Task: estimate the r2SCAN with semicore states result for an O atom (bonded to 3 Ga at 1.82 to 1.97 Å) in amorphous In-Ga oxide (In:Ga = 1:5) (defect-free, quenched sample 4) (remark: such values missed their lab check; a learned potential made the glass).
Answer: ¹⁷O quadrupole coupling constant (C_Q) 4.68 MHz

Q: What does ωB97X-D3(BJ) give for the activated complex of the bimolecular gas-phase abstraction in which In(CH3)3 and NH2 react to form In(CH2)(CH3)2 and NH3 (doublet path)?
A: The imaginary frequency ν‡ (absolute value) is 1610 1/cm, the In–N bond length (additional bond between the reactants) is 2.21 Å, the Mayer bond order (MBO) of the additional In–N bond linking the reactants is 0.56, the sum of Hirshfeld charges on the atoms of the first reactant is 0.14 e and the net spin population on the first reactant fragment is 0.93.

Task: estimate the DFT-r2SCAN result for a GaInSeTe2 monolayer of the α-In2Se3 structure type, stacked Te-Ga-Se-In-Te upward from the bottom (the polar form is the one with its fourfold metal below, in a form that is polar, but stacked as AbBaC, on its own relaxed lattice) (remark: not checked against measurements; the gap closes away from the polar form, so it's sensitive to the k-mesh).
Answer: energy relative to the polar phase 17.43 meV per 5-atom cell

Q: What does r2SCAN + one-dimensional multiphonon theory with HSE06 coupling give for the C–vacancy complex (C_As–V_As) in zinc-blende gallium(III) arsenide (F-43m) (net spin 0 μB at charge 0 and 1 μB at charge -1, in a metastable form at charge 0) (remark: one charge is never the lowest (negative U); such values missed their lab check badly, and real capture can be far faster)?
A: The electron capture cross-section σn at room temperature via direct multiphonon emission, defect charge q = 0 before capture is 2.4e-16 cm².

Task: estimate the DFT-r2SCAN result for Os on N's site in Ti2CN (I41/amd) (an ordered alloy).
Answer: Bader charge on Os -1.04 e, magnetic moment on the Os atom 0 μ_B, defect relaxation volume 17.6 Å3, shortest Os-Ti interatomic distance 2.20 Å, shortest Os-C interatomic distance 2.32 Å and shortest Os-N interatomic distance 2.55 Å

Task: estimate the RPBE on r2SCAN geometries result for an Bi atom dissolved interstitially in amorphous Pd80Si20 (relaxed from the largest voids, mean over sites) (remark: the same calculation in r2SCAN missed its lab check; a learned potential made the glass; single hops understate the barrier to diffusion).
Answer: min Em (single hop) 0.81 eV

Task: estimate the r2SCAN-D4//rev-vdW-DF2 result for gaseous Ga2(C4H11OSi)2(CH2SiMe3)4 in the saturated vapor over solid Ga2(C4H11OSi)2(CH2SiMe3)4 (C4H11OSi has SMILES C[Si](C)(C)C[O-], CH2SiMe3 has SMILES C[Si](C)(C)[CH2-]) (molecular crystal, space group P-1, 2 formula units per primitive cell) (remark: the same calculation in rev-vdW-DF2 missed its lab check on differences between like compounds; melting and decomposition are ignored; this method overstates metal-organics' vapor pressures, on average over tenfold).
Answer: mole fraction in the saturated vapor at a total pressure of 1 Torr 1

Q: What does PBEsol ΔSCF on HSE06 geometries give for an O atom (bonded to 1 Si at 1.61 Å and 1 Zr at 1.94 Å with an angle of 136°; 2.8 Å from the defect's centre; 0.4 Å into the amorphous SiO2 from the interface) at an O vacancy (charge 0; 0.3 Å into the amorphous ZrO2 from the interface) in a stack of amorphous ZrO2 on an amorphous SiO2 substrate (remark: atoms' shifts narrowly missed their lab check; one small model of the interface)?
A: The ΔBE (O 1s, same atom, with defect minus without) is -0.12 eV, the O 1s initial-state shift referenced to the same atom without the defect is 0.05 eV and the contribution of final-state screening to the oxygen 1s XPS shift compared with the same atom without the defect is -0.17 eV.

Q: What does PBEsol on HSE06 geometries give for Rh on In's site in bixbyite In2O3 (Ia-3) (charge +1, spin 1/2, on the In site with 6 O at a mean 2.18 Å, about Ci symmetry, nucleus: In with 6 O at 2.11 to 2.29 Å, 3.34 Å from the atom with the most spin, mean of 2 alike) (remark: the sign means little, as η is near 1)?
A: The indium-115 quadrupole coupling constant eQV_zz/h is -142 MHz.

Task: estimate the r2SCAN ΔSCF on HSE06 geometries result for a C atom (bonded to 1 H at 1.08 Å and 3 C at 1.64 to 1.65 Å; 0.9 Å from the defect's centre; 0.9 Å into the 4H-SiC from the interface at the Si face (0001) of 4H-SiC) at a regular C-C bond with added F (charge -1; 0.2 Å into the 4H-SiC from the interface at the Si face (0001) of 4H-SiC) in a stack of SiO2/4H-SiC stack with (0001) and (000-1) interfaces (model 4) (remark: atoms' shifts narrowly missed their lab check; one small model of the interface; the passivant doesn't stay bonded at the defect).
Answer: ΔBE (C 1s, same atom, with defect minus without) -0.61 eV

Q: What does LAK on r2SCAN geometries give for an O atom (neighbours Zn at 1.96 Å (which has 4 O), In at 2.11 Å (5 O), In at 2.17 Å (4 O), In at 2.37 Å (6 O); 2.52 Å from the defect) at an O vacancy (charge +2; the missing O was bonded to 4 In; nearest metals In at 2.2 Å, In at 2.3 Å, In at 2.4 Å, In at 2.8 Å and Zn at 3.2 Å) in indium zinc oxide (amorphous, 1 In per 1 Zn) (remark: such values missed their lab check; a learned potential made the glass)?
A: The ¹⁷O quadrupole coupling constant (C_Q) is -2.56 MHz and the electric field gradient asymmetry parameter is 0.66.

Q: What does r2SCAN + T-matrix give for a substitutional C impurity at the N site in w-aluminum nitride (charge +5, C relaxed off the site, like an interstitial beside a vacancy) (remark: not checked against measurements; the defect's scattering is probably a little low; a charged defect's resonance can depend on the cell's size)?
A: The f_res,min from the phonon scattering phase shifts, sharp or broad resonance is 5.1 THz.

Q: What does LC-ωPBE-D3(BJ)/SMD//B3LYP-D4 give for the NH3-assisted reaction of H2O with SiH2(SiH3)-H (Si cluster model) that breaks the Si–H bond in aqueous solution (3 further explicit waters, etchant at 1 mol/L, associative path) (remark: this method missed its lab check)?
A: The complexation free energy at 25 °C (reactant complex minus separated reactants) is 28.5 kJ mol⁻¹, the Gibbs free energy of the first transition state (Si-O bond formation and H transfer) relative to the separated reactants at 25 °C is 75.9 kJ mol⁻¹, the Gibbs free energy of the intermediate (adduct) relative to the separated reactants at 25 °C is 71.9 kJ mol⁻¹, the Gibbs energy of the second transition state relative to the separated reactants (Si-N forms, Si-H breaks and H transfer, 25 °C) is 89.8 kJ/mol and the ΔG of the product complex vs. separated reactants (25 °C) is -28.6 kJ mol⁻¹.

Q: What does rev-vdW-DF2//r2SCAN+rVV10 give for the etch step (*O)2SiF2 + Cl2(g) → (*O)SiClF2 + *OCl (Cl2 breaking the Si-O back bond; once the site has reacted with 1 HF) on low-cristobalite SiO2(101) surface with 4.9 F per 100 Å² (1.63 nm² cell) (remark: r2SCAN+rVV10 missed its lab check on barriers; a higher saddle may lie on the way; a lower path may exist)?
A: The E(TS) − E(adsorbed reactants) is 2.43 eV, the ΔE‡ measured from the separated reactants is 2.20 eV, the energy barrier for the reverse reaction is 1.20 eV and the overall activation energy (maximum energy increase from any state to any subsequent state) is 2.43 eV.

Q: What does PBEsol (partly with r2SCAN force constants) + T-matrix and Boltzmann transport give for a substitutional As impurity at the O site in bromellite (beryllia) (neutral, 1 unpaired electron, 1e20 defects/cm³) (remark: the same calculation in r2SCAN missed its lab check; leaves out scattering by the defect's spin or reorientation; from a small supercell, whose images affect the defect strongly; rough, as an atom is too loosely held to be harmonic)?
A: The average defect scattering rate of 3 THz phonons from the force-constant difference alone is 94 ns⁻¹, the average defect scattering rate of 4 THz phonons from the force-constant difference alone is 52 ns⁻¹, the average defect scattering rate of 6 THz phonons from the force-constant difference alone is 63 ns⁻¹, the average defect scattering rate of 8 THz phonons from the force-constant difference alone is 190 ns⁻¹, the average defect scattering rate of 12 THz phonons from the force-constant difference alone is 150 ns⁻¹ and the average defect scattering rate of 16 THz phonons from the force-constant difference alone is 150 ns⁻¹.

Task: estimate the rev-vdW-DF2 result for SiH3SiH2 on Me-amd-precovered Ru(0001) (3.1 Me-amd/nm²) (1.59 nm² cell, Me-amd: N,N'-dimethylacetamidinate) (remark: this method missed its lab check on clean surfaces; an adsorbate has partly split; an adsorbed state may be short-lived; the clean surface's cell may differ in width).
Answer: adsorption energy penalty vs. the clean surface (positive = weaker binding) 1.46 eV